First-principles data

Calculations on a neutral Cu interstitial in HfSnPt2S8 in P1 (24-atom cell, from the pure elements) with MACE-MPA-0 (machine-learned potential) (remark: doubtful: it includes the strain energy of another functional's geometry) yield a defect formation energy of 0.08 eV.

Calculations on substitutional Bi on the Hg site in magnesium mercury zinc sulfide (MgHgZnS3) in C2 (site fraction 1/5) with vdW-DF3-opt1 yield a substitution energy of 1.33 eV.

Calculations on a neutral Ag-on-Sb antisite (site 2 of 2) in AgSbTe2 in P-3m1 (36-atom cell, from the pure elements) with MACE-MPA-0 (machine-learned potential) yield a defect formation energy of -0.26 eV.

Calculations on Ta6GeSe11 in P-62m (close pair) with LDA (remark: doubtful: it includes the strain energy of another functional's geometry) yield an interaction energy of the pair (negative for attraction) of -0.456 eV.

With MACE-MPA-0 (machine-learned potential), we obtain for a neutral Ni vacancy defect in Ba-Ni-Cu compound BaNiCu2 in R3m (vs. pure elements, 32 atoms/cell) a defect formation energy of 0.49 eV.

With MS-B86bl, we obtain for O substituting for N (site 1 of 3) in NaC4N3 in P-1 (1 in 18) (remark: doubtful: it includes the strain energy of another functional's geometry) a substitution energy of -1.07 eV.

With HSE12s, we obtain for Sr3InAlSi2 in Imm2 a density of states within about 0.2 eV of the Fermi level of 0.245 states/eV per atom.

With PBEsol, we obtain for ordered In0.2Al0.8N(100) in I-4 (thickness t = 7.1 Å) a surface energy of 3.39 J/m².